Ca₃RhZn₈ in #160 by r²SCAN => Im ε_inter at ħω = 0.5 eV 85, Im ε_inter at ħω = 0.75 eV 73, Im ε_inter at ħω = 1 eV 52, Im ε_inter at ħω = 1.25 eV 40, Im ε_inter at ħω = 1.5 eV 26, Im ε_inter at ħω = 2 eV 19
Cs₃Cu₂F₉Rb in #164 by r²SCAN => largest sphere-integrated spin magnetic moment 0.97 μ_B
Al₄Cu₄Sr₃ in #217 by r²SCAN => formation enthalpy -0.2 eV/atom
Cl₉CsHf₂ in #13 by r²SCAN+rVV10 => volume per atom 28 Å^3/atom
Cl₁₂Cs₄MnSb in #123 by r²SCAN+U+rVV10 shifted to the HSE06 gap => refractive index perpendicular to the c axis at 589 nm 1.92, refractive index at 589 nm for light polarized along c 2.04
Al₂AuY in #63 by r²SCAN => real part ε1 of the complex permittivity for 633 nm light 7.8, imaginary part of the dielectric function at 633 nm 27
thallium gallium ditelluride (TlGaTe₂) in #140 by r²SCAN+rVV10 shifted to the HSE06 gap => calculated onset–gap separation (E_onset − E_gap) 0.46 eV, direct absorption onset at α = 10 μm⁻¹ 2.14 eV, linear absorption coefficient (direct transitions, 589 nm) 9.7 per μm, ideal solar cell efficiency for a 0.5 μm thick absorber with direct absorption only 18.9 %
C₁₂H₂₄Cl₂CuN₄O₁₈Sr₂ in #2 by r²SCAN+rVV10 => avg. Bader charge (Sr) 1.72 e, avg. Bader charge (Cu) 1.19 e, avg. Bader charge (C) 0.98 e, avg. Bader charge (O) -1.26 e, avg. Bader charge (N) -1.29 e, avg. Bader charge (H) 0.54 e
CuH₄LiRb₂ in #70 by r²SCAN => volume per atom 18 Å^3/atom
BiNiZn in #11 by r²SCAN => size of the Zn NMR quadrupolar coupling CQ 30.0 MHz, position of the highest-frequency peak in the zinc NQR spectrum 9.00 MHz, principal EFG component Vzz at the Bi site -22.9 ×10²¹ V/m², electric field gradient asymmetry η at the bismuth nucleus 0.86, size of the Bi NMR quadrupolar coupling CQ 233 MHz, position of the highest-frequency peak in the bismuth NQR spectrum 36.5 MHz
Ni₃Zn₇ in #12 by r²SCAN => color coordinate L* 72, a* 3, color parameter b* -5, chroma C* 6
Pd4Pt2Au in C2/m by r²SCAN => volume per atom 15 Å^3/atom
Ta3V(PO4)6 in P1 by r²SCAN+U => volume per atom 14 Å^3/atom
Li₃Sc₃Te₈Ti in #166 by r²SCAN+rVV10 => E above hull 39 meV/atom, atomisation energy per atom 4.07 eV/atom, density 5.07 g/cm3, energy of formation including the spin-orbit interaction -1.235 eV/atom
F₈Mn₂Zr in #12 by r²SCAN+U => electron effective mass for density of states calculations 6.2 m_0, effective conduction band density of states (300 K) 3.9e+20 per cm³, energy difference from the first conduction band to the next with the same spin 0.01 eV, mh* 39 m_0, effective hole mass for density of states calculations 18 m_0, effective density of states for holes at T = 300 K 2e+21 per cm³
DyN₄Tb₃ in #221 by r²SCAN shifted to the HSE06 gap => linear absorption coefficient (direct transitions, 589 nm) 22 per μm, ideal solar cell efficiency for a 0.5 μm thick absorber with direct absorption only 21.8 %